DFT results

K2CoBr5 (potassium cobalt bromide) (I4mm) was studied in r2SCAN+U+rVV10, where its volume magnetization μ0M equals 0.092 T.
Within r2SCAN, intermetallic RhPdPt2 (R-3m) is found to have a volume magnetization μ0M of 0.45 T and a spin polarization P at the Fermi energy of 3 %.
Within r2SCAN, intermetallic Co12Pt17 (I-43m) is found to have a volume magnetization μ0M of 0.93 T and a spin polarization P at the Fermi energy of -55 %.
Within r2SCAN, V12CrGa3 (Pmmm) is found to have a volume magnetization μ0M of 0.22 T and a spin polarization P at the Fermi energy of -15 %.
Within r2SCAN+rVV10, Y4MgS2 (yttrium magnesium sulfide) (Cmcm) is found to have a volume magnetization μ0M of 0.033 T and a spin polarization P at the Fermi energy of 1 %.
Within r2SCAN, V8Mn2Co (C2/m) is found to have a volume magnetization μ0M of 0.039 T and a spin polarization P at the Fermi energy of 18 %.
intermetallic NiRh5Zn4 (P4/mmm) was studied in r2SCAN, where its volume magnetization μ0M equals 0.22 T and its spin polarization P at the Fermi energy equals -20 %.
Within r2SCAN, Pu3AsO3 (R-3) is found to have a volume magnetization μ0M of 1.26 T and a spin polarization P at the Fermi energy of 100 %.